DFT results

formula & symmetry & functional & remark & formation energy referenced to the P4/mmm phases of Ti$_4$Mn$_3$Pd and Ti$_4$Fe$_3$Pd [meV per atom] \\
\hline
Ti$_4$Mn$_2$FePd & I$\bar{4}$m2, No. 119 & r2SCAN & doubtful: it includes the strain energy of another functional's geometry & -10.19 \\
Ti$_4$MnFe$_2$Pd & P4/mmm, No. 123 & BEEF-vdW & doubtful: it includes the strain energy of another functional's geometry & -26.64 \\